Formula; Space group; Method; Spectral width of the hyperbolic regime [eV]; ⟨ε2^inter⟩ (800–2500 nm)
ScMg2ZrAg2Au2; P-4m2; DFT (r2SCAN); 0.00; 33
Zr2Ta2Rh; #139; DFT (r2SCAN); 0.00; 54
Y2Ni3Ga6; #189; DFT (r2SCAN); 0.00; 58
Ni3Cu2Si2; #166; DFT (r2SCAN); 0.00; 28
Ta3VMo2; #123; DFT (r2SCAN); 0.00; 60
Ca2Mg3Rh; R-3m; DFT (r2SCAN); 0.00; 39
Y5BiS4; C2/m; DFT (r2SCAN); 0.00; 23
Ti4Mo3Cu; #47; DFT (r2SCAN); 0.00; 57
Mg3In2Sn4; C2/m; DFT (r2SCAN); 0.00; 92
Dy2Cu12Ga5; #166; DFT (r2SCAN); 0.00; 60
Au5Ga2Sn2; #12; DFT (r2SCAN); 0.00; 58
SrAu; Pnma; DFT (r2SCAN); 0.00; 31